r2SCAN+rVV10 predicts that the 180° domain wall on (10-10) in wurtzite Al0.917Y0.083N (the zigzag inversion boundary IDB*, one random arrangement of 216 sites) (remark: not checked against measurements) has a wall energy of 185 mJ/m² and a mean barrier for the wall to move one step, held flat of 530 mJ/m². r2SCAN on r2SCAN+rVV10 geometries predicts that a 180° ferroelectric domain wall lying in the (101̄0) plane of wurtzite Al₀.₉₁₇In₀.₀₈₃N (inversion domain boundary of zigzag IDB* type, one randomly generated alloy arrangement with 216 sites) (remark: not checked against measurements) has a wall energy of 234 mJ/m² and a mean barrier for the wall to move one step, held flat of 583 mJ/m². LDA on r2SCAN+rVV10 geometries predicts that the 180° domain wall on (010) in polar orthorhombic (Pca21) ZrO2 (with the tetragonal pattern reversed and the polar layers in register, which is locally Pbca, strained across the polar axis by 0% along a and -1.5% along b) (remark: not checked against measurements) has a wall energy of -43.2 mJ/m² and a barrier for the whole wall to move one step (with oxygen staying in its cation tetrahedron) of 465.3 mJ/m². HSE06 on r2SCAN+rVV10 geometries gives a 180° ferroelectric domain wall lying in the (213̄0) plane of wurtzite ZnSe (IDB* wall with one kink per 2.5 unit cells, moving by kink propagation, -3% biaxial strain in the basal plane) (remark: not checked against measurements) a wall energy of 177.8 mJ/m² and a barrier for the whole wall to move one step of 95.2 mJ/m². r²SCAN gives a 180° ferroelectric domain wall lying in the (112̄0) plane of wurtzite AlN (armchair domain wall between opposite polarities, +2% biaxial strain transverse to the polar axis) (remark: not checked against measurements) a wall energy of 256.8 mJ/m², a barrier for the whole wall to move one step of 249.4 mJ/m² and a change in polarization across the wall of 251.0 μC/cm². r2SCAN on r2SCAN+rVV10 geometries gives a 180° ferroelectric domain wall lying in the (101̄0) plane of wurtzite Al₀.₅₀₀Ga₀.₅₀₀N (inversion domain boundary of zigzag IDB* type, one randomly generated alloy arrangement with 216 sites) (remark: not checked against measurements) a wall energy of 293 mJ/m² and a mean barrier for the wall to move one step, held flat of 552 mJ/m². HSE06 on r2SCAN+rVV10 geometries gives the head-to-tail 90° domain boundary parallel to (011) in orthorhombic Zr₀.₇₅Hf₀.₂₅O₂ (space group Pca21) (a twin that exchanges b and c, by the operation (-a,c,b), cations ordered with one Hf in each 12-atom cell) (remark: not checked against measurements) a wall energy of 517.4 mJ/m² and a barrier for the whole wall to move one step (with oxygen staying in its cation tetrahedron) of 120.9 mJ/m². LDA on r2SCAN+rVV10 geometries predicts that the 180° domain wall on the (110) plane in tetragonal BaTiO₃ (in-plane strain η1 = η2 = -3% (Voigt), polar axis along 3) (remark: not checked against measurements) has a wall energy of 43.9 mJ/m². HSE06 on r2SCAN+rVV10 geometries predicts that a 180° ferroelectric domain wall lying in the (101̄0) plane of wurtzite Al₀.₉₁₇Mg₀.₀₅₆Ta₀.₀₂₈N (inversion domain boundary of zigzag IDB* type, one randomly generated alloy arrangement with 216 sites) (remark: not checked against measurements) has a wall energy of 229 mJ/m² and a mean barrier for the wall to move one step, held flat of 522 mJ/m². r²SCAN gives the head-to-tail 90° domain wall on (101) in polar orthorhombic (Pca21) Hf0.5Zr0.5O2 (a twin that exchanges a and c, by the operation (c,b,a), cations ordered in planes that alternate along b) (remark: not checked against measurements) a wall energy of 367.3 mJ/m², a barrier for the whole wall to move one step (with oxygen staying in its cation tetrahedron) of 138.4 mJ/m² and a change in polarization across the wall (with oxygen staying in its cation tetrahedron) of 72.2 μC/cm². LDA on r2SCAN+rVV10 geometries predicts that the 180° domain wall on (11-20) in wurtzite MgSe (the armchair inversion boundary, at +3% biaxial strain across the polar axis) (remark: not checked against measurements) has a wall energy of 68.5 mJ/m² and a barrier for the whole wall to move one step of 60.3 mJ/m². GGA-PBEsol gives the 180° domain wall on (010) in polar orthorhombic (Pca21) HfO2 (with the tetragonal pattern kept and the polar layers in register, at +1% biaxial strain across the polar axis) (remark: not checked against measurements) a wall energy of 348.9 mJ/m², a barrier for the whole wall to move one step (with oxygen staying in its cation tetrahedron) of 87.4 mJ/m² and a change in polarization across the wall (with oxygen staying in its cation tetrahedron) of 102.0 μC/cm².